First-principles data

GGA-PBE predicts that ordered Zr0.5Ti0.5Si (space group #31) (-3% isotropic strain within the (001) plane) has a first-shell Si bond distance (max.) of 2.916 Å and a strain perpendicular to the (001) plane of 1.635 %.
GGA-PBE predicts that gamma-Nb4N3 (space group I4/mmm) has a lattice parameter along the a axis of 4.400 Å, a lattice constant c of 8.651 Å, a density of 8.203 g/cm^3, a mean nearest-neighbour distance of 2.178 Å, a shortest bond length from N to its first coordination sphere of 2.163 Å and a first-shell N bond distance (max.) of 2.200 Å. Experiment gives Nb4N3 (I4/mmm) a = 4.386, c = 8.683 Å (γ). Experiment gives NbN0.75 (alloy, tetragonal, I4/mmm) a density of 8.32 g/cm³ (300 K, 42.9 at.% N).
GGA-PBEsol gives Co6NbW (space group #187) an average DOS within approximately ±0.2 eV of the Fermi level of 0.969 states/eV per atom and a largest on-site spin moment of 0.000 μ_B.
PET-OMat-S (machine-learned potential) gives Al3Ti2 (space group #166) a formation enthalpy of -0.18 eV atom⁻¹.